At the r²SCAN-D4//PBE0-D3(BJ) level, the gas-phase reaction BiCl2(hmds) → BiCl2 + hmds (hmds: bis(trimethylsilyl)amido) (remark: not checked against measurements) shows a bond dissociation enthalpy at 298 K of 242.7 kJ/mol.

At the HSE06 hybrid DFT level, carbon on the silicon site (C_Si) in beta-trisilicon tetranitride (P63/m, No. 176) (charge +1, spin 1/2, about Cs symmetry, nucleus: N with 3 Si at 1.73 Å, 2.8 Å from the atom with the most spin, mean of 2 alike) shows a net p spin on the atom (in its PAW sphere) of 0.012 electrons.